According to B3LYP-D4/C-PCM with 12 explicit outer waters, aqueous-phase [Co(C2H5O7P2)(H2O)4]− (octahedral, quartet, ligand bound by 2 phosphoryl O, protonated at alcohol O and phosphoryl O; ligand, in any protonation state: 1-hydroxyethane-1,1-diphosphonate) has a mean bond length from Co to the ligand's phosphoryl O of 2.128 Å, a mean bond length from Co to water of 2.141 Å, a number of hydrogen bonds donated to the outer waters of 5 and a number of hydrogen bonds accepted from the outer waters of 8.